Computed values

Q: What does r2SCAN give for a periodically ordered alloy containing 1 C_Ga per 8 Ga lattice sites in GaAs [#216] (neutral Ga7CAs8 cell of symmetry F-43m, in tension along [111], other stresses relaxed) (remark: the structure may change to another form before the highest stress; run without spin, though a magnetic state lies lower at the highest stress)?
A: The bond distance r_C–As (bond with the largest elongation, ε_tensile = 11.6%) is 3.494 angstrom, the bond distance r_C–As (bond with the largest elongation, ε_tensile = 11.9%) is 3.505 angstrom, the bond distance r_C–As (bond with the largest elongation, ε_tensile = 12.5%) is 3.572 angstrom, the bond distance r_C–As (bond with the largest elongation, ε_tensile = 15%) is 3.744 angstrom, the bond distance r_C–As (bond with the largest elongation, ε_tensile = 17.5%) is 3.904 angstrom and the bond distance r_C–As (bond with the largest elongation, ε_tensile = 20%) is 4.018 angstrom.